Computed values

| crystal | symmetry | method | result |
|---|---|---|---|
| Ir/Re/Ru(0001), 100 °C, 100 Pa | - | VASP (RPBE) | lowest exchange energy with the second layer 0.91 eV; barrier of OH + H 0.60 eV; log10 of the cleaning time in seconds 5.01 |
| BaCdI4(0 0 1) | P4/nbm, #125 | HSE06, with the vacuum from r²SCAN+rVV10 | ionisation energy by HSE06 6.73 eV; electron affinity by HSE06 at the most stable face 3.08 eV |
| rock-salt CaTe | Fm-3m | the study of doping limits (r²SCAN+rVV10, against HSE06's band edges) | p-type doping limit above the valence-band top -0.90 eV; n-type doping limit below the conduction-band bottom -1.18 eV |
| Ni5B2 | C2/c, #15 | r²SCAN | formation energy -0.26 eV per atom |
| Ca3Mg4Si4 | Immm, #71 | LDA | density 2.40 g/cm³; states at Fermi level 0.14 per eV per atom |
| 50% ZnTe-alloyed CdTe:P (N_P = 10^17 cm⁻³, T_growth = 1000 °C, anion share = 0) | - | Our DFT code (r²SCAN) | log10 of the holes per cm³ 17.65; supersaturation -1.39 eV |
| CsRhPtPb2 | I-4m2, #119 | GGA-PBE | volume 30.7 Å³ per atom |
| ScNiC2(1 1 1) | P4/nmm, #129 | learned potential, on a structure that it relaxed and DFT didn't | adsorption energy of N by a learned potential, which relaxed the structure 0.23 eV; adsorption energy of O by a learned potential, which relaxed the structure -0.56 eV; adsorption energy of N less that of O by a learned potential, which relaxed the structure 0.79 eV |